Calculated properties

crystal & case & theory & remark & energy of the +1/0 transition level relative to the valence-band edge of GaN [eV] \\
\hline
Ga_Si defect near the interface of Si3N4 with the polar faces of GaN & 1.7 Å into the amorphous Si3N4 from interface 1, the Ga face, (0001), of GaN against Si3N4, at a site bonded to 4 N & HISS & one site in one model; the glass itself may hold the carrier; involves a charge at which the stack's own anions bond to each other; the same calculation in HSE06 missed its lab check & 0.63 \\